Simulation summary

| Compound | Method | Remark | Result |
|---|---|---|---|
| one Zn atom replacing one Al atom 5.4 Å under the Al-terminated (110) face of Al3Ti | RPBE on rescaled rev-vdW-DF2 geometries | the same calculation in rev-vdW-DF2 missed its lab check on pure metals | ΔE_sub (Zn from Zn(s), Al to Al(s)) 0.50 eV |
| single W_Si defect 0.5 Å beneath the Si-terminated t-MoSi2(112) surface | BEEF-vdW on rescaled rev-vdW-DF2 geometries | the same calculation in rev-vdW-DF2 missed its lab check on pure metals; metastable, as a structure with a displaced host atom lies lower | ΔE_sub (W from W(s), Si to Si(s)) 2.39 eV; E_seg (vs. equivalent site 4.4 Å deep, negative when this site is preferred) -0.11 eV |